## hafnium tin oxide HfSnO4 (Cmmm, orthorhombic), uniaxial ε_[001] = +2.4%, ε⊥ = 0
PET-MAD-S 1.6+D3(BJ) (machine-learned potential) results
energy relative to the unstrained cell: 9.476 meV/atom
uniaxial stress, positive in tension: 10.16 GPa

## Hf2SnSiO8 (I-4m2, tetragonal), uniaxial strain ∥ [110]: -2.4%
r²SCAN results
energy relative to the unstrained cell: 2.895 meV/atom
uniaxial stress, positive in tension: -3.164 GPa

## GeSi7 (C2/m, monoclinic), under biaxial strain of -0.75% in the (010) plane
r²SCAN results
energy relative to the unstrained cell: 1.634 meV/atom
mean in-plane stress, positive in tension: -1.667 GPa

## W4SSe7 (P3m1), -1.2% biaxial strain in the (0001) plane
GFN1-xTB (tight binding) results
energy relative to the unstrained cell: 3.508 meV/atom
mean in-plane stress, positive in tension: -2.586 GPa

## rock-salt lanthanum mononitride, +4.5% shear deformation between [110] and [001]
WC results
energy relative to the unstrained cell: 8.082 meV/atom
shear stress: 3.163 GPa

## Ti2CrN3 (Immm), +0.8% biaxial strain in the (001) plane
SevenNet-0 (machine-learned potential) results
energy relative to the unstrained cell: 1.246 meV/atom
mean in-plane stress, positive in tension: 2.699 GPa

## CdZnSeTe (R3m), -1.6% biaxial strain in the (0001) plane
Stillinger-Weber (force field) results
energy relative to the unstrained cell: 4.647 meV/atom
mean in-plane stress, positive in tension: -1.705 GPa

## tetragonal PbTiO3 (P4mm), +1.5% uniaxial strain along [110]
PBE results
energy relative to the unstrained cell: 1.611 meV/atom
uniaxial stress, positive in tension: 2.403 GPa

## rubidium cadmium hafnium selenide Rb2CdHfSe4 (P-6m2, hexagonal), +1.5% biaxial strain in (0001), no Poisson relaxation
PET-OMAD-S (machine-learned potential) results
energy relative to the unstrained cell: 3.667 meV/atom
mean in-plane stress, positive in tension: 1.164 GPa

## white tin (elemental tin), uniaxial strain ∥ [110]: -1.6%
PET-OMAD-S (machine-learned potential) results
energy relative to the unstrained cell: 1.210 meV/atom
uniaxial stress, positive in tension: -0.925 GPa

## tantalum niobium phosphide TaNb2P3 (Cm, monoclinic), uniaxial strain ∥ [010]: -1.5%
PBEsol results
energy relative to the unstrained cell: 3.230 meV/atom
uniaxial stress, positive in tension: -4.237 GPa

## BaCaTi2O6 (I-42m), +2.4% biaxial strain in the (100) plane
rigid-ion Morse (force field) results
remark: doubtful
energy relative to the unstrained cell: 14.65 meV/atom
mean in-plane stress, positive in tension: 7.751 GPa

## SrScB4C4 (P4/m, tetragonal), uniaxial strain ∥ [110]: -1%
PET-OMat-S (machine-learned potential) results
energy relative to the unstrained cell: 1.474 meV/atom
uniaxial stress, positive in tension: -4.453 GPa

## cuprite (dicopper oxide), +2.4% biaxial strain in (110), no Poisson relaxation
PET-MAD-S 1.6 (machine-learned potential) results
energy relative to the unstrained cell: 11.39 meV/atom
mean in-plane stress, positive in tension: 5.683 GPa

## Ru4GeSi3 (R3, rhombohedral), +2% biaxial strain in (0001), no Poisson relaxation
PBEsol results
energy relative to the unstrained cell: 16.66 meV/atom
mean in-plane stress, positive in tension: 9.547 GPa

## sodium tantalum niobium oxide Na2TaNbO6 (P4/mmm, tetragonal), under biaxial strain of -1% in the (001) plane
PBE results
energy relative to the unstrained cell: 3.957 meV/atom
mean in-plane stress, positive in tension: -4.967 GPa